DFT results

DFT (r2SCAN) run on VTi3Se6 in R-3, rhombohedral finished: magnetisation μ0M = 0.058 T, spin polarization at the Fermi level = -82 %